bare Ta(110), surface Ta atom (bonded to 10 Ta, and to F of the adsorbate; 0.1 Å above the adsorbate-free surface's top heavy atom; one of 2 alike) beside reacted HF (split into F (on Ta) and H (on Ta)), coverage 0.81 per nm² / RPBE ΔSCF on r2SCAN+rVV10 geometries (remark: its lab check passed, but had no case like this; other products may be lower) / Ta 4f7/2 BE (vs. EF, one-point calibration to experiment): 22.19 eV / Ta 4f7/2 CLS relative to the substrate component: 0.62 eV